When a single Rh adatom on the Au(111) surface is calculated with r²SCAN+rVV10 (remark: functionals disagree on its spin), the distance to the closest Au atom at the energetically most favorable site is 2.59 angstrom, the had at the global-minimum site (zero at the clean surface's outermost atom) is 1.84 angstrom, the net atomic charge from Bader analysis at the most stable site is 0.20 e, the adatom local spin magnetic moment, magnitude, by Hirshfeld analysis at the energetically most favorable site is 1.23 Bohr magnetons and the E(hcp) − E(fcc) is 0.089 eV.